compound; method; remark; common logarithm of the desorption rate coefficient k_des in s⁻¹ at 200 °C; common logarithm of the desorption rate coefficient k_des in s⁻¹ at 300 °C; common logarithm of the desorption rate coefficient k_des in s⁻¹ at 400 °C
O2 on Si-terminated tetragonal MoSi2(112); detailed balance with unit sticking on optB88-vdW//rev-vdW-DF2; "the same calculation in rev-vdW-DF2 missed its lab check on binding energies; the surface itself rearranges; some starts fell apart, so it may be short-lived"; -9.6; -5.0; -1.9
AlCl3/RuAl(100) (Al-terminated); detailed balance with unit sticking on r2SCAN+rVV10//rev-vdW-DF2; the same calculation in rev-vdW-DF2 missed its lab check on binding energies; -10.5; -5.8; -2.5
surface-bound CH3CCH on silicon-terminated C54-TiSi2(111); detailed balance with unit sticking on RPBE//rev-vdW-DF2; the same calculation in rev-vdW-DF2 missed its lab check on binding energies; 2.0; 4.7; 6.6
HI on the Ru/Si-terminated CsCl-type RuSi(110) surface; detailed balance with unit sticking on optB88-vdW//rev-vdW-DF2; the same calculation in rev-vdW-DF2 missed its lab check on binding energies; 9.4; 10.3; 10.9
SiCl3F* on Co/Si-terminated CoSi(100); detailed balance with unit sticking on r2SCAN+rVV10//rev-vdW-DF2; "the same calculation in rev-vdW-DF2 missed its lab check on binding energies; the slab's lower magnetic state isn't used"; 9.6; 10.7; 11.4
CH2NH adsorbed on Si-terminated TiSi(210) (axes b < c < a); detailed balance with unit sticking on rev-vdW-DF2; this method missed its lab check on binding energies; 0.5; 3.5; 5.6
cyclo[CH2CH2CH2CHCH] adsorbed on Ni/Si-terminated NiSi(010) (axes b < a < c); detailed balance with unit sticking on r2SCAN+rVV10//rev-vdW-DF2; the same calculation in rev-vdW-DF2 missed its lab check on binding energies; -5.8; -1.6; 1.3
CH3NCCH2/NiSi2(111) (Si-terminated); detailed balance with unit sticking on r2SCAN+rVV10//rev-vdW-DF2; the same calculation in rev-vdW-DF2 missed its lab check on binding energies; -5.6; -1.3; 1.6
C6H6 on Cu(111); detailed balance with unit sticking on r2SCAN+rVV10//rev-vdW-DF2; the same calculation in rev-vdW-DF2 missed its lab check on binding energies; 6.9; 8.3; 9.2
CH3NH2 on Ru(10-11); detailed balance with unit sticking on r2SCAN+rVV10//rev-vdW-DF2; the same calculation in rev-vdW-DF2 missed its lab check on binding energies; 0.7; 3.3; 5.2
CO* on Al/Rh-terminated RhAl(110); detailed balance with unit sticking on RPBE//rev-vdW-DF2; the same calculation in rev-vdW-DF2 missed its lab check on binding energies; 0.2; 2.9; 4.7
CH3I on the Si-terminated PtSi(011) surface (axes b < a < c); detailed balance with unit sticking on optB88-vdW//rev-vdW-DF2; the same calculation in rev-vdW-DF2 missed its lab check on binding energies; 9.4; 10.2; 10.8